PBEsol predicts that La2RuAlO6 (P4/mmm, No. 123) has a net magnetic moment μ of 0.04 μB/atom.
PET-OMat-S (machine-learned potential) gives Mn2Cu3Ni3 (P4mm, No. 99) a lowest q = 0 optical phonon frequency ν_opt (minus sign if imaginary) of 138.5 cm-1.